r2SCAN on r2SCAN+rVV10 geometries predicts that a free-standing (001) film of 6 cation layers cut from polar orthorhombic (Pca21) HfO2 (polar axis c, 1×2 cell, with 2 × (OH⁻ added on the positive face and H⁺ added on the negative face), doped with 2 Nd for Hf and 1 O vacancy per 52 Å² cell, dopants in the outermost cation layer at the polarization's positive face) (remark: the same calculation in r2SCAN+rVV10 missed its lab check; the doped film is only metastable with the dopants in the middle) has a segregation energy from the film's middle (negative if favorable) of -0.666 eV per Nd.